First-principles data

Formula; Symmetry; Theory; Mean atomic volume [Å³/atom]
Sr2Pd4As2SbP; #99; MACE-MPA-0 (machine-learned potential); 20.7